PBE0-D3(BJ)//ωB97X-D3(BJ) gives the gas-phase dissociative electron attachment e⁻ + SiMe(OEt)2 → SiMe(OEt) + OEt⁻ (remark: not checked against measurements) a reaction threshold energy from thermochemistry at 0 K of 1.82 eV.
r2SCAN-D4//ωB97X-D3(BJ) gives the loss of F⁻ from C6F14 on gas-phase electron attachment to leave neutral CF3CF2CFCF2CF2CF3 (parent molecule: perfluorohexane) (remark: not checked against measurements) a reaction threshold energy from thermochemistry at 0 K of 1.37 eV.
PBE0-D3(BJ)//ωB97X-D3(BJ) gives the gas-phase dissociative ionization e⁻ + MoO2Cl(NMe2) → MoOCl(NMe2)⁺ + O + 2 e⁻ (remark: not checked against measurements) a reaction threshold energy from thermochemistry at 0 K of 13.73 eV.
B2GP-PLYP-D3(BJ)//ωB97X-D3(BJ) gives the gas-phase dissociative electron attachment e⁻ + Ta(NEt2)2 → Ta(NEt2) + NEt2⁻ (remark: not checked against measurements; spin-contaminated) a reaction threshold energy from thermochemistry at 0 K of 3.49 eV.